Simulation summary

We ran HSE12 on rock-salt yttrium monoantimonide(001) (12.2 Å thick) and found that its calculated band gap is 0.00 eV.
We ran rev-vdW-DF2 on a thin film exposing the (100) face of NiRu<sub>3</sub>Y<sub>4</sub> (film thickness ~7 Å, {110}-oriented with respect to the parent cubic axes, Pt in place of the outermost Ni) and found that its density of states within about 0.2 eV of the Fermi level is 0.996 states/eV per atom.